Simulation summary

* α-Ti (space group P63/mmc), Sb on Ti's site: RPBE (remark: the same calculation in PBEsol missed its lab check) lowest principal value of the elastic dipole (positive if it expands the crystal) 1.2 eV, middle principal value of the elastic dipole (positive if it expands the crystal) 1.2 eV, highest principal value of the elastic dipole (positive if it expands the crystal) 3.2 eV
* gas-phase dissociation GeH(NMe2)2 → Ge(NMe2)2 + H: PBE0-D3(BJ)//ωB97X-D3(BJ) (remark: not checked against measurements) bond dissociation energy at 0 K 1.34 eV
* the gas-phase dissociative electron attachment e⁻ + Hf(vinyl)(OMe)3 → Hf(OMe)3 + C2H3⁻: B2GP-PLYP-D3(BJ)//ωB97X-D3(BJ) (remark: not checked against measurements) thermochemical threshold energy at 0 K 3.17 eV
* Cu₂O(100) model of the Cu native oxide, with 5.6 bridging OH sites per nm², tricarbonyl(trimethylenemethane)ruthenium adsorbed on a full inhibitor layer of (dimethylamino)trimethylsilane (bound by SiMe3(NMe2) + H* → SiC3H9* + C2H7N; 2.8 per nm²), less one molecule per cell,, cell footprint 1.43 nm², gas pressure set to 10 Pa: transition-state theory on HSE06-D3(BJ)//r²SCAN+rVV10 (remark: not checked against measurements; with estimated vibrations) log10 of the equilibrium fractional coverage by the intact molecule, ignoring reactions (250 °C) -6.6
* monolayer WSe₂ capped with amorphous Al₂O₃, Al atom (bonded to 4 O at 1.69 to 1.78 Å; 6.1 Å into the amorphous Al2O3 from the interface) in a stack: HSE06 on HSE06+D3(BJ) geometries (remark: one small model of the interface) intrinsic-atomic-orbital (IAO) charge of Al (ground state) 1.37 e
* diamond-structure Ge (Fd-3m) in which Al replaces 0.781% of the atoms (N_Al = 3.4×10²⁰ cm⁻³), regularly spaced neutral dopants, constrained to the pristine r2SCAN cell, no SO coupling, CBM assigned to the L point: TASK on r²SCAN geometries (remark: the same calculation in HSE06 missed its lab check) rise of the absorption edge (undoped host with as many holes in rigid bands) 0.450 eV, optical effective mass (undoped host with as many holes in rigid bands) 0.249 m_e, unscreened plasma energy (undoped host with as many holes in rigid bands) 1.38 eV
* amorphous Si₃₆N₂₂C₂₈H₅₄ (SiCN:H, [H] = 39 at.%), reaction Si-CH3 + CH3OH → Si-OCH3 + CH4 of one molecule with one Si-CH3 bond, mean from a sample of 3 typical bonds: PBE0-D3(BJ) on r²SCAN+rVV10 geometries (remark: the same calculation in r2SCAN+rVV10 missed its lab check on reaction energies; the glass is a bond-switching model) reaction energy (from the free gas and the empty glass, with the by-product removed to the gas, negative if favourable) -1.23 eV
* GaN, pair made of a N vacancy defect and Fe on the Ga site, charge +2, spin 2, about Cs symmetry, nucleus: Ga with 4 N at 1.94 to 1.97 Å, 3.03 Å from the atom with the most spin, mean of 2 alike: DD-PBE0 on HSE06 geometries (remark: the isotropic part lacks core polarization) isotropic ⁶⁹Ga hyperfine coupling a 9.12 MHz, axial ⁶⁹Ga hyperfine coupling b (A∥ = a + 2b) 1.15 MHz
* NiAl (space group Pm-3m), interstitial P, most stable site, P taken from PH3 with release of H2: PBEsol on rescaled r²SCAN geometries (remark: not checked against measurements) solution energy (without zero-point energy) 3.77 eV, solution energy (with zero-point energy from r2SCAN) 3.61 eV
* bare C54-TiSi₂(001) slab, reaction HfCp2Me2 → Hf(C5H5)2Me* + Me* (with further changes of bonds; HfCp2Me2 = bis(cyclopentadienyl)dimethylhafnium), cell footprint 1.57 nm²: RPBE//r²SCAN+rVV10 (remark: not checked against measurements; other bonds change too; the slab has a lower form) reaction energy (from the separated reactants to the adsorbed products) 0.73 eV
* oxygen interstitial in a TaN(001)/amorphous SiO₂/TaN(001) sandwich with 4.0 additional oxygen atoms per nm², 3.3 Å deep in the electrode from interface 1, areal density 8.0×10¹³ cm⁻²: DFT-PBEsol (remark: one site in one model; only its sign was checked against measurements) shift of the electron barrier (positive if the effective work function rises) -0.35 eV
* Ge(100)-(2×1), with one Cl on each dimer atom, etch step (*Ge)GeCl3 + H(g) → *Ge• + GeHCl3(g) (H• breaking the last Ge-Ge back bond; once the site has reacted with 2 Cl2), 1.28 nm² cell: RPBE//r²SCAN+rVV10 (remark: r2SCAN+rVV10 missed its lab check on barriers; includes the strain of a crowded layer; semilocal DFT tends to lower or remove radicals' barriers) activation barrier (from the adsorbed state) 0.33 eV, transition-state energy (relative to the separated reactants) 0.41 eV, reverse barrier (from the adsorbed products) 4.71 eV, overall barrier (largest rise from any state to a later one, desorption included) 0.41 eV
* isolated system of one neutral sodium atom and one neutral manganese atom, lowest electronic state found, head-on collision, vs. center-of-mass energy: scalar-relativistic MP2 (remark: not checked against measurements; less sure, as one determinant describes the pair poorly) distance of closest approach (at 3 eV) 1.917 Å
* WF₆ on unpassivated, bare W(110), coverage 0.88 per nm², reacted: split into WF5 (on W) and F (on W), 1 W-F bond opened: vdW-DF2 (remark: the same calculation in r2SCAN+rVV10 missed its lab check; other products may be lower) reactive adsorption energy from the gas (negative if exothermic) -2.54 eV
* isolated system of one neutral sulfur atom and one neutral gold atom, lowest state found, E(AB) − E(A) − E(B): scalar-relativistic r²SCAN (remark: not checked against measurements) interaction energy (0.3 Å apart) 7416.4 eV, interaction energy (0.35 Å apart) 4986.7 eV, interaction energy (0.4 Å apart) 3463.3 eV, interaction energy (0.45 Å apart) 2453.8 eV, interaction energy (0.5 Å apart) 1775.5 eV, interaction energy (0.6 Å apart) 992.3 eV
* β-Si3N4(0001) with 6.0 NH2 and 6.0 NH per nm², adsorbed product of the step N-Hf(NH2)2(NEtMe)* + NH3 → N-Hf(NH2)3* + HNEtMe (earlier: Hf(NEtMe)4 binds at N-H and loses NEtMe as HNEtMe, then NH3 replaces the grafted group's NEtMe with NH2, releasing HNEtMe (twice)), coverage 0.67 per nm²: r²SCAN on r²SCAN+rVV10 geometries (remark: the product may have lower forms) shift of the vacuum level by the adsorbate (relative to the adsorbate-free surface) 0.44 eV
* In₂O₃ in non-crystalline form, reaction In-O + HF → In-F + H-O of one molecule with one In-O bond, for one 2.18 Å bond chosen as representative, with 6 O around the In under attack and 4 In around the leaving O, at 102°, 104° and 128° to the bond: r²SCAN+rVV10 (remark: this method missed its lab check on reaction energies; a learned potential made the glass; other bonds change too; the search is unsure in glasses with a metal; the molecule falls apart with no barrier) reaction energy (from the free gas and the empty glass, negative if favourable) -0.09 eV
* CO2 adsorbed on amorphous Al2O3 with 7.2 F per nm², coverage 0.90 per nm², intact: r²SCAN+rVV10 (remark: not checked against measurements; one small patch, and a learned potential made the glass; the surface is metastable, as it has a lower form) adsorption energy (negative if bound) -0.58 eV
* free-standing 2H-WS₂ monolayer with Pb at the W site: hybrid DFT (HSE06) (remark: the same atoms are lower as another defect; the spin is unsure; such sites, shapes and spins missed their lab check) net spin moment (charge +1) 3 μB, net spin moment (charge 0) 2 μB
* crystalline HfF₄ (space group C2/c), etch reaction HfF4(s) + Hacnac(g) → HfF3(acnac)(g) + HF(g) (acnac = 4-iminopent-2-en-2-olate): HSE06-D3(BJ)//r²SCAN+rVV10 (remark: only r2SCAN+rVV10 has a lab check's verdict) overall reaction energy per atom removed 2.12 eV
* monoclinic HfO₂ (space group P2₁/c, no. 14), Mn on the Hf site, q = +2, S = 5/2, approximately C1 symmetry: DD-PBE0 on HSE06 geometries net spin on all the Hf atoms -0.04 electrons, net spin on all the Mn atoms 2.92 electrons, net spin on all the O atoms 2.11 electrons
* otherwise H-covered Si(110), band of the bend of SiH bonded to three Si (4 modes per cell) at the reacting site after the step SiH2Cl* → SiH* + HCl(g) (at two bonded surface atoms (Si-SiH2Cl and Si-H)), 1.3 nm² cell: rev-vdW-DF2 (remark: the product may have lower forms) harmonic wavenumber (intensity-weighted mean) 601 cm-1
* gas-phase reaction [MoCp(CO)3]2 → 2 MoCp(CO)3: ωB97M-V//PBE0-D3(BJ) (remark: not checked against measurements) dissociation enthalpy at 298 K 155.9 kJ/mol, Gibbs energy of reaction at 298 K and 1 bar 84 kJ/mol, Gibbs energy of reaction at 500 K and 1 bar 34 kJ/mol, Gibbs energy of reaction at 700 K and 1 bar -14 kJ/mol
* Be/O co-substituted wurtzite Al₀.₇₅Sc₀.₂₅N (4.17% of cation sites Be, 4.17% of anion sites O), zero stress, single Al₃₄Sc₁₂Be₂N₄₆O₂ SQS, monodomain state: DFT (r2SCAN) (remark: not checked against measurements) piezoelectric constant e33 2.22 C/m², piezoelectric constant e31 -0.65 C/m², piezoelectric constant e15 -0.24 C/m², piezoelectric constant e31,f of a clamped film -1.79 C/m²